crystal  space group  case  method  remark  result
tetragonal ordered Mg₀.₆Hg₀.₄Se  I-4m2  (100) facet, 4.3 Å thin film  r2SCAN+rVV10  -  ionization potential 5.68 eV
rhombohedral IrRhCoNi  R3m  (11-20) facet, 5.3 Å thin film  DFT (PBEsol)  -  density of states within about 0.2 eV of the Fermi level 1.685 states/eV per atom; spin polarisation near the Fermi level -30.49 %; largest spin moment on one atom 1.896 μB
monoclinic YLuTa₂O₈  C2  Ir-on-Ta substitution (site 1 of 2), 1 in every 4 substituted  r2SCAN meta-GGA  -  lattice constant a 6.893 Å; lattice constant b 10.89 Å; lattice constant c 5.040 Å; mean distance from the doped site to its 4 nearest neighbours 1.933 Å; change in volume per atom -0.067 %
tetragonal VFe₄Al₃  P4/mmm  Sn-on-Al substitution (site 2 of 2), 1 in every 12 substituted  MS-B86bl  -  density of states within about 0.4 eV of the Fermi level 0.567 states/eV per atom; largest spin moment on one atom 0.629 μB
cubic TiFeCoGa  F-43m  -  DFT (PBEsol)  -  volume 11.8 Å³ per atom
monoclinic ordered AgBS₀.₅Se₁.₅  C2  Te-on-Se substitution (site 1 of 2), 1 in every 12 substituted  r2SCAN meta-GGA  -  lattice constant a 10.34 Å; lattice constant b 5.804 Å; lattice constant c 5.700 Å; mean distance from the doped site to its 2 nearest neighbours 2.291 Å; change in volume per atom 1.569 %
trigonal Hf₁₀Ga₆C  P-31m  neutral Hf vacancy defect (site 3 of 3), 34-atom supercell, referenced to the pure elements  r2SCAN meta-GGA  -  formation energy 4.30 eV
α-cristobalite GeO2  P41212  neutral H interstitial, 24-atom cell, Ge-rich  DFT-LDA  doubtful: it includes the strain energy of another functional's geometry  formation energy 0.90 eV
cubic TiIrZn₂  F-43m  (110) facet, 10.8 Å thin film  r2SCAN+SOC  doubtful: the cell's symmetry or starting geometry may have kept it from a lower structure  work function 4.48 eV
monoclinic ScAu₅  C2/m  (010) facet, 4.1 Å thin film  MS1  -  calculated band gap 0.00 eV
monoclinic Ca₂BiF  P2₁/c  (001) facet, 10.3 Å thin film  r2SCAN meta-GGA  -  electron affinity 2.31 eV
rhombohedral Ta₃V₃CrGa  R3  -  AM05  doubtful: it includes the strain energy of another functional's geometry  energy of mixing from V6CrGa and Ta6CrGa in the Pm-3 structure 25.60 meV/atom